interstitial hydrogen near the interface between amorphous HfO₂ and the underlying amorphous Al₂O₃, 5.8 Å into the amorphous HfO2 from interface 1, bonded to 1 O at charge +1, bonded to 3 Hf at charge -1; r²SCAN (remark: one site in one model; a metastable level in HSE06; the H stays a proton, with its electrons on the stack's own atoms; the same calculation in HSE06 missed its lab check); (+1/0) charge transition level above the VBM of amorphous HfO₂ 4.03 eV
gas-phase complex formed between MoBr₄ and (CH₃)₃CNH₂ before protolysis releases HBr and leaves Mo((CH₃)₃CNH)Br₃, triplet; ωB97X-D3(BJ); length of the Mo–Br bond that is cleaved in the reaction 2.40 angstrom; Mayer bond order of the reaction's scissile Mo–Br bond 1.09; length of the H–N bond that is cleaved in the reaction 1.02 angstrom; Mayer bond order of the reaction's scissile H–N bond 0.95; d(Mo–N) for the bond formed by the reaction 2.31 angstrom; Mo–N Mayer BO (bond made in the reaction) 0.40
WSi2 in I4/mmm, V migration by the interstitial mechanism; r²SCAN; magnetic moment of the vanadium atom in the minimum-energy configuration 0 Bohr magnetons; defect relaxation volume in the ground state 22.9 Å3; d_min(V-Si) in the lowest-energy configuration 2.27 angstrom; d_min(V-W) in the lowest-energy configuration 2.42 angstrom
ZnTe, Be_Zn defect; HSE06; nearest-neighbour Be–Te distance, charge state 0 2.47 angstrom; magnitude of the Be displacement from its lattice site for defect charge 0 0.03 angstrom
polar orthorhombic (Pca21) HfO₂ with Gd on 6.25% of the cation sites and compensating vacancies on 1.56% of the O sites, (111) film at 0% biaxial strain, one quasi-random Hf30Gd2O63 cell, uniform polarization reversal with oxygen crossing the cation planes, through Pbcm; PBEsol (remark: not checked against measurements); ferroelectric switching energy barrier 160.6 meV per formula unit; relative energy of the reversed state (initial state = 0, dopants not redistributed) 3.4 meV per formula unit; spontaneous polarisation along c, taken as half the switched charge 66.9 μC/cm2
gaseous Te(vinyl)Cl, name: chloro(vinyl)tellurium; G0W0@ωB97X-D3(BJ)//ωB97X-D3(BJ); binding energy of occupied level 1, counted from the highest, with levels of like energy grouped 8.1 eV
HCHO* → CH₂* + O* on Rh(111) with 2.5 Me-amd per nm², 1.57 nm² cell, Me-amd: N,N'-dimethylacetamidinate; rev-vdW-DF2; r(C···O) of the scissile bond in the transition structure 2.07 angstrom; magnitude of the imaginary vibrational wavenumber at the saddle point, slab kept rigid 414 cm^-1; net QTAIM charge on the adsorbate in the transition state -0.78 e; ZPE correction to the forward barrier -0.07 eV
(Na, Ta) co-substituted perovskite CaTiO₃ (1 Na on Ca sites and 1 Ta on Ti sites per 8 formula units), one quasi-random cell, stress-free, space group P1, pseudocubic axes a ≤ b ≤ c, single domain at 0 K and fixed strain; LDA (remark: the same calculation in r2SCAN+rVV10 missed its lab check; the perovskite cell's tilts and polarity may come from its cation order; the cell is polar, so this may be a frozen ferroelectric's response; r2SCAN+rVV10 overestimates undoped CaTiO3's permittivity); b-axis large-signal dielectric constant κ for a ±1 MV/cm field swing 132; ΔPb at 1 MV/cm (stiffer polarity) 11.43 μC/cm2; stored energy density ∫E dP from 0 to 1 MV/cm along b, on the stiffer side of the P–E curve 4.58 J/cm³; electric-field-induced polarisation under 1 MV/cm in the more polarisable sense of the b axis 11.82 μC/cm2; stored energy density at 1 MV/cm along the b axis for the softer field polarity 4.74 J/cm³
Si₃N₄ on (111) silicon, Si atom (bonded to 2 N at 1.76 to 1.79 Å and 2 Si at 2.32 to 2.52 Å; 1.1 Å from the defect's centre; 2.4 Å into the amorphous Si3N4 from the interface) at an N vacancy (charge -1; 2.2 Å into the amorphous Si3N4 from the interface) in a stack; PBEsol ΔSCF on HSE06 geometries (remark: atoms' shifts narrowly missed their lab check; one small model of the interface; the frozen core made Si's shifts 12% too large in test molecules); defect-induced shift in the Si 2p binding energy of the same atom -1.16 eV; Si 2p core-level shift in the initial-state approximation, with respect to the same atom in the absence of the defect -0.58 eV; Si 2p chemical shift due to final-state effects, relative to the same atom in the defect-free system -0.58 eV
CuAu-ordered GaAlAs2 in P-4m2, Ce on Ga's site, an ordered alloy; HSE06 (remark: not checked against measurements); only stable charge state q 0.00 e
AlAs, V_Al defect, net spin 3 μB at charge 0 and 2 μB at charge -1; HISS (remark: the spin is unsure; the carrier changes its orbital on the way; from an extrapolated curve; such barriers missed their lab check, and real ones can be far lower); classical electron capture barrier at charge 0 from the configuration coordinate diagram 0.72 eV; height of the crossing point above the initial-state minimum in the configuration coordinate diagram, hole capture at q = -1 0.60 eV
OH⁻ attack on the Si-O bond of SiH₃-OH in water, 3 further explicit waters, etchant at 1 mol/L, associative path; ωB97M-V/C-PCM//B3LYP-D4 (remark: this method missed its lab check); Gibbs free energy barrier at 25 °C (largest rise from the reactants or any preceding minimum) 51.8 kJ mol⁻¹; log10(k_Eyring/s⁻¹) per bond at 25 °C with 1 mol/L etchant 3.7